First-principles data

GGA-PBEsol run on Ba-Sr-Zn compound BaSr₃Zn₂ (space group P4mm), (110) facet, 11.1 Å film finished: work function = 2.67 eV
r²SCAN run on Co3Ag2Al (space group C2/m), (100) surface, 4.1 Å film finished: work function = 3.88 eV
HSE06 run on Sr-Rh-Ag compound Sr₆Rh₂Ag (space group P3̄1m), (101̄0) facet, 12.7 Å film finished: work function = 2.38 eV
GGA-PBEsol run on RhPt3In, (001) film, about 8 Å thick ({110} on the underlying tetragonal axes), with Al for the outermost In finished: work function = 5.28 eV
MS2 run on SnTaSSe₃, substitutional Bi on the Se site (Bi_Se) (next to 1 Sn and 2 Ta) in a sheet, 16.7% Bi (remark: doubtful) finished: work function = 4.98 eV
GAM run on Ca-Zn-In compound CaZnIn₄, (110) slab, about 13 Å thick (on the ordered crystal's own axes), with Li for the outermost Ca finished: work function = 3.79 eV
WC run on Ir, (0001) film, about 13 Å thick finished: work function = 5.55 eV
LDA run on Hf-Ta-Mn compound HfTaMn₂ (space group P4/mmm), (110) facet, 4.3 Å film finished: work function = 3.98 eV
HSE06 run on MgIn₂As₂ (magnesium indium arsenide) (space group P6₃/mmc), (0001) facet, 8.6 Å film finished: work function = 3.97 eV
LDA run on Ca-Sc-Ni compound CaSc₄Ni₅ (space group P4/mmm), (110) facet, 6.7 Å film finished: work function = 3.55 eV
GGA-PBEsol run on FeAs₄ (iron arsenide) (space group C2/m), (001) facet, 9.3 Å film finished: work function = 4.83 eV
LDA run on Zn-Al compound Zn₃Al (space group R3̄m), (112̄0) facet, 5.6 Å film finished: work function = 4.13 eV
HSE06 run on Pt-In compound PtIn₂, (101) slab, about 11 Å thick, with Cd for the outermost In finished: work function = 4.31 eV
r²SCAN run on LaAgPb, (11-20) film, about 7 Å thick, with Cu for the outermost Ag finished: work function = 3.75 eV
GGA-PBEsol run on Ta-Nb-Mn compound Ta₃Nb₄Mn (space group P4/mmm), (110) facet, 6.8 Å film finished: work function = 4.66 eV
MS-B86bl run on Ag-Cu compound Ag₈Cu, (001) slab, about 11 Å thick ({311} on the underlying cubic axes) finished: work function = 4.07 eV